compound	space group	system	theory	PBEsol rms displacement of Ge along one axis at 298 K [angstrom]
HfGe	Cmcm	element: Ge	PBEsol, harmonic	0.074
YAl2Ge2	P-3m1	element: Ge	PBEsol, harmonic	0.087